{"compound": "CaCrP2O7", "space_group": "No. 2", "method": "r2SCAN+U", "elastic constant (C45) [GPa]": -7.0, "elastic constant (C46) [GPa]": -4.8, "elastic constant (C56) [GPa]": 6.8}
{"compound": "Y2MnC4", "space_group": "P-1", "method": "r2SCAN", "elastic constant (C11) [GPa]": 248, "elastic constant (C12) [GPa]": 51.8, "elastic constant (C13) [GPa]": 52.2, "elastic constant (C22) [GPa]": 201, "elastic constant (C23) [GPa]": 129, "elastic constant (C33) [GPa]": 226}
{"compound": "Fe2SnP", "space_group": "No. 59", "method": "r2SCAN", "elastic constant (C44) [GPa]": 79.2, "elastic constant (C55) [GPa]": 70.1, "elastic constant (C66) [GPa]": 113}
{"compound": "Ag8AuZn2", "space_group": "No. 12", "method": "r2SCAN", "elastic constant (C46) [GPa]": 1.9}